DFT results

crystal, space group, system, theory, result
Ge3Si4C5, P3m1, -, r2SCAN, DOS within ~0.4 eV of E_F 0.159 states/eV per atom
orthorhombic Ir2AgRh3Ni2Al8, #38, -, optB88-vdW, DOS within ~0.4 eV of E_F 0.395 states/eV per atom
rhombohedral SnSi7C3Ge5, #160, -, LDA, DOS within ~0.4 eV of E_F 0.107 states/eV per atom
monoclinic Au8Cd3, #12, lattice fixed to that of Au8Ag3, AM05, DOS within ~0.4 eV of E_F 0.272 states/eV per atom
orthorhombic Ta6CrMo5, #71, "(010)-plane biaxial strain: +3%, cell clamped out of plane", PBEsol, DOS within ~0.4 eV of E_F 0.878 states/eV per atom; E_strain 46.93 meV atom⁻¹; half-trace of the in-plane stress tensor (compression negative) 14.58 GPa
tetragonal TaCo8, #139, ferromagnetic, PBEsol, DOS within ~0.4 eV of E_F 1.173 states/eV per atom; electron spin polarization in an energy window around E_F -51.93 %; maximum spin magnetic moment on a single atom 1.369 μ_B
triclinic C24H12Cl4N4O2S8, #2, under 3 GPa, HSE06+D3(BJ), DOS within ~0.4 eV of E_F 0.055 states/eV per atom
triclinic Ir4CuNi3, #2, -, r2SCAN, DOS within ~0.4 eV of E_F 1.226 states/eV per atom; ΔE relative to the Fmm2 configuration -1.540 meV atom⁻¹
orthorhombic NbIrSi, #62, -, PBEsol, DOS within ~0.4 eV of E_F 0.392 states/eV per atom; G_VRH 131.7 GPa; aggregate Young's modulus Y (VRH) 338.8 GPa; Hill-averaged Poisson ratio 0.286; isotropic aggregate V_P 6.088 km/s; v_t (polycrystal) 3.333 km/s
trigonal LiTaO2, #156, "P3m1-ordered, unlike-pair fraction 38%", PBEsol, DOS within ~0.4 eV of E_F 0.253 states/eV per atom; ΔE relative to the P63/mmc configuration 291.8 meV atom⁻¹
Sc3Te4, I-43d, -, vdW-DF2, DOS within ~0.4 eV of E_F 0.909 states/eV per atom
tetragonal Ag2InO4, #88, -, rMS-RPBEl, DOS within ~0.4 eV of E_F 0.466 states/eV per atom